[r2SCAN meta-GGA] intermetallic Ni3CuGa6 [P3m1], (11-20) slab, nonmagnetic calculation: work function = 4.8 eV
[r2SCAN meta-GGA] Fe3Al2Si4 (iron aluminum silicide) [Cmcm], (010) slab, nonmagnetic calculation: work function = 3.9 eV